Simulation summary

* B19 VPt, +1.2% uniaxial strain along [100]: PBEsol+DMFT largest screened d-shell local moment in the paramagnetic phase 0.536 μB, maximum equal-time d-shell moment 1.983 μB, quasiparticle mass enhancement 1/Z 1.528
* monoclinic ZrW2VC4 [C2/m, monoclinic]: PBEsol+DMFT largest screened d-shell local moment in the paramagnetic phase 0.231 μB, maximum equal-time d-shell moment 1.780 μB, quasiparticle mass enhancement 1/Z 1.147
* monoclinic PdCr2Te4 [C2/m, monoclinic]: PBEsol+DMFT (remark: not the ground state) largest screened d-shell local moment in the paramagnetic phase 3.223 μB, maximum equal-time d-shell moment 3.473 μB
* orthorhombic PdCo2B [Cmcm, orthorhombic]: PBEsol+DMFT largest screened d-shell local moment in the paramagnetic phase 0.597 μB, maximum equal-time d-shell moment 1.535 μB, quasiparticle mass enhancement 1/Z 1.968